First-principles data

Crystal & System & Theory & Remark & Result \\
\hline
bare TiN(100) & reaction Y(MeCp)3 → Y(MeCp)2* + MeCp* (Y(MeCp)3 = tris(methylcyclopentadienyl)yttrium) at a full inhibitor layer of aniline (bound by aniline → C6H6N* + ½ H2; 4.5 per nm²), less one molecule per cell,, 1.78 nm² cell, gas at 10 Pa & transition-state theory on optB88-vdW//r²SCAN+rVV10 & not checked against measurements; a surface atom is drawn up, over an unknown barrier; from a constrained structure, not a true saddle; the final products' energy is unknown; with estimated vibrations & log10 of the net rate per site in s⁻¹, ignoring competing reactions (150 °C) -75.6; log10 of the net rate per site in s⁻¹, ignoring competing reactions (250 °C) -61.6; log10 of the net rate per site in s⁻¹, ignoring competing reactions (350 °C) -52.1 \\
OH-terminated amorphous SiO$_2$ (4.1 OH nm⁻²) & reaction Ru(tmm)(CO)3 → Ru(tmm)(CO)2* + CO (Ru(tmm)(CO)3 = tricarbonyl(trimethylenemethane)ruthenium) at a full inhibitor layer of phenylphosphonic acid (bound by PhPO3H2 + OH* → PC6H6O3* + H2O; 3.4 per nm²), less one molecule per cell,, in-plane cell area 1.45 nm² & r²SCAN+rVV10 & not checked against measurements; one patch of a glass that a learned potential made; the slab has a lower form & reaction energy (from the separated reactants to the adsorbed products) 1.90 eV \\